First-principles data

1. MgPb2S3 [Immm], S_Pb (q = 0) defect, supercell size: 30 atoms, reference: pure elements: LDA (remark: doubtful: it includes the strain energy of another functional's geometry) formation enthalpy 3.03 eV
2. Ta2Mo [P-3m1], Ta_Mo (q = 0) defect, Ta-rich case, periodic cell with 36 atoms: PBEsol formation enthalpy 0.00 eV
3. Rh4CuZnGa2 [P4/mmm], Rh_Zn (q = 0) defect, supercell size: 32 atoms, reference: pure elements: PBEsol formation enthalpy 1.78 eV
4. Ca2PdZn7 [P-4m2], neutral Pd-on-Zn antisite (site 1 of 5), 30-atom cell, from the pure elements: PBEsol formation enthalpy -0.68 eV
5. Y2Cu2P3 [P-1], V_P (q = 0) defect (4-fold site), supercell size: 28 atoms, reference: pure elements: AM05 (remark: doubtful: it includes the strain energy of another functional's geometry) formation enthalpy 3.28 eV
6. Cu9ZnGa2 [P4/mmm], V_Cu (q = 0) defect (site 4 of 4), supercell size: 48 atoms, reference: pure elements: HSE06 (remark: doubtful: it includes the strain energy of another functional's geometry) formation enthalpy 0.78 eV
7. La2Ir4ZnGe3 [P-4m2], N_i (q = 0) defect, supercell size: 30 atoms, reference: pure elements: PBEsol formation enthalpy 0.67 eV
8. Si5Ge4Sn [Cm], Sn_Ge (q = 0) defect (next to 2 Ge, 1 Si and 1 Sn), supercell size: 30 atoms, reference: pure elements: r2SCAN formation enthalpy 0.38 eV
9. KRuTeO6 [P312], Ru_i (q = 0) defect, supercell size: 27 atoms, reference: pure elements: SOGGA11 (remark: not the ground state; doubtful: it includes the strain energy of another functional's geometry) formation enthalpy 0.55 eV
10. TaNbSi2P2 [P4mm], V_Ta (q = 0) defect, supercell size: 24 atoms, reference: pure elements: SCAN (remark: doubtful: it includes the strain energy of another functional's geometry) formation enthalpy 4.26 eV
11. La2CoNiN [P4/mmm], V_Ni (q = 0) defect, supercell size: 30 atoms, reference: pure elements: PBEsol formation enthalpy 0.14 eV
12. BaMn2As2O [P4/mmm], neutral As vacancy, 24-atom cell, from the pure elements: PBEsol formation enthalpy 1.10 eV
13. Ti2W3N5 [P-6m2], V_W (q = 0) defect (site 1 of 2), supercell size: 40 atoms, reference: pure elements: r2SCAN formation enthalpy 2.81 eV
14. Cd3Zn3S2Se4 [Pm], V_Zn (q = 0) defect (site 2 of 3), supercell size: 24 atoms, reference: pure elements: r2SCAN+D3(BJ) formation enthalpy 3.79 eV
15. Pb3SnSSe3 [Amm2], V_Se (q = 0) defect (next to 4 Pb and 2 Sn), supercell size: 32 atoms, reference: pure elements: LAK (remark: doubtful: it includes the strain energy of another functional's geometry) formation enthalpy 2.01 eV
16. Ba4SrCa3 [P4/mmm], Sr_Ba (q = 0) defect, supercell size: 32 atoms, reference: pure elements: r2SCAN formation enthalpy -0.01 eV
17. Hf3Se4Te2 [C2/m], Se_i (q = 0) defect, supercell size: 27 atoms, reference: pure elements: rVV10 formation enthalpy 1.47 eV
18. Sn6As2Se3S [P-1], V_Se (q = 0) defect (site 2 of 2), supercell size: 36 atoms, reference: pure elements: GAM (remark: doubtful: it includes the strain energy of another functional's geometry) formation enthalpy 0.23 eV
19. iron carbide [P6_322], B_i (q = 0) defect, supercell size: 24 atoms, reference: pure elements: PET-OMat-S (machine-learned potential) formation enthalpy 0.88 eV
20. Cs2AgPbCl6 [I4/m], Ag_Pb (q = 0) defect, supercell size: 40 atoms, reference: pure elements: PET-MAD-S 1.6 (machine-learned potential) formation enthalpy 2.41 eV
21. Sc4PtAu3 [Pmmm], V_Au (q = 0) defect (8-fold site), supercell size: 32 atoms, reference: pure elements: BEEF-vdW (remark: doubtful: it includes the strain energy of another functional's geometry) formation enthalpy 1.77 eV
22. Pb2AlTaO6 [Fm-3m], O_i (q = 0) defect, supercell size: 30 atoms, reference: pure elements: BEEF-vdW (remark: doubtful: it includes the strain energy of another functional's geometry) formation enthalpy 2.54 eV
23. Mg14NiSn [P-6m2], neutral Ni-on-Mg antisite (next to 10 Mg, 1 Ni and 1 Sn), 32-atom cell, from the pure elements: HSE06 (remark: doubtful: it includes the strain energy of another functional's geometry) formation enthalpy 0.22 eV
24. AuAg8In3 [P3m1], Au_Ag (q = 0) defect (site 7 of 8), supercell size: 48 atoms, reference: pure elements: r2SCAN formation enthalpy -0.21 eV